Within PBEsol, a neutral O vacancy (site 3 of 4) in LaYNb2O8 [C2] (24-atom cell, from the pure elements) is found to have an E_f of 6.12 eV. Within PBEsol, a neutral barium vacancy defect in Ba2ZrNbO6 [P4/mmm] (relative to the pure elements, supercell of 30 atoms) is found to have an E_f of 3.04 eV. Within r2SCAN+rVV10, a neutral Fe vacancy in Li2Fe2CS [P4mm] (24-atom cell, from the pure elements) (remark: doubtful: it includes the strain energy of another functional's geometry) is found to have an E_f of -0.23 eV. Neutral interstitial hydrogen in GeSi2 [Imm2] (supercell size: 30 atoms, chemical potential limit: Si-rich) was studied in r2SCAN, where its E_f equals 1.70 eV. A neutral O interstitial in rock-salt KCl [Fm-3m] (32-atom cell, Cl-rich) was studied in PBE, where its E_f equals 1.22 eV. Within PET-OMAD-S (machine-learned potential), a neutral niobium vacancy defect (site 1 of 2) in TiNb2TaC4 [P2/m] (relative to the pure elements, supercell of 32 atoms) is found to have an E_f of 5.36 eV. A neutral O interstitial in CaCN2 [R-3m] (32-atom cell, from the pure elements) was studied in PBE, where its E_f equals 0.65 eV. Within LDA, a neutral tellurium vacancy defect (next to 3 Ga and 1 Li) in LiGaTe2 [R3m] (relative to the pure elements, supercell of 28 atoms) (remark: doubtful: it includes the strain energy of another functional's geometry) is found to have an E_f of 3.15 eV. A neutral sulfur vacancy defect in Nb4C2PS [P-6m2] ((0001) biaxial strain ε = +2.4%, 32-atom cell, relative to the pure elements) was studied in PBEsol (remark: doubtful: it includes the strain energy of another functional's geometry), where its E_f equals 2.89 eV. Neutral magnesium on the tin site in MgSn2Br6 [P-31m] (relative to the pure elements, supercell of 27 atoms) was studied in PBEsol, where its E_f equals -2.06 eV. A neutral platinum vacancy defect (next to 1 S and 5 Se) in SnPt3SSe7 [Pm] (relative to the pure elements, supercell of 24 atoms) was studied in r2SCAN (remark: doubtful: it includes the strain energy of another functional's geometry), where its E_f equals 3.28 eV. Within r2SCAN, a neutral indium vacancy defect (site 1 of 6) in In6AsSb5 [P3m1] (relative to the pure elements, supercell of 36 atoms) is found to have an E_f of 2.72 eV. Within PBE+D3(BJ), a neutral antimony vacancy defect (site 4 of 5) in Ga2Al3Sb5 [Cm] (relative to the pure elements, supercell of 30 atoms) (remark: doubtful: it includes the strain energy of another functional's geometry) is found to have an E_f of 3.51 eV. A neutral indium interstitial in InAs [P3m1] (supercell size: 36 atoms, chemical potential limit: As-rich) was studied in PBEsol (remark: doubtful), where its E_f equals 1.95 eV. Within PBE+D3(BJ), neutral interstitial hydrogen in ZrHfS2Se2 [P-3m1] (relative to the pure elements, supercell of 24 atoms) is found to have an E_f of 0.62 eV. Neutral interstitial hydrogen in zinc-blende CdO (supercell size: 32 atoms, chemical potential limit: O-rich) was studied in SevenNet-0+D3(BJ) (machine-learned potential), where its E_f equals -0.55 eV.